When Au (110) (Fm3̄m) on Ba₃As₁₄ (010) (P2₁/c) is calculated with r²SCAN+rVV10 with HSE06 band edges (remark: this method failed a lab check: a barrier's change between two metals on one substrate), the electron barrier is 0.89 eV and the hole barrier is 0.87 eV.

When YPd₃ (100) (Pm3̄m) on InS (100) (Pnnm) is calculated with r²SCAN+rVV10 with HSE06 band edges (remark: this method failed a lab check: a barrier's change between two metals on one substrate), the electron barrier is -0.09 eV and the hole barrier is 1.98 eV.

When PtSi on CdTe(001) is calculated with r²SCAN with HSE06 band edges (remark: this method failed a lab check: a barrier's change between two contacts on one III–V crystal; this method failed a lab check: a barrier's change between two nitrides or other such compounds on Si or Ge), the electron barrier is 0.53 eV and the hole barrier is 0.72 eV.

We ran r²SCAN+rVV10 with HSE06 band edges on Ru (101̄0) (P6₃/mmc) on TaRuSb (110) (F4̄3m) (remark: this method failed a lab check: a barrier's change between two metals on one substrate) and found that its electron barrier is 0.72 eV and its hole barrier is 0.52 eV.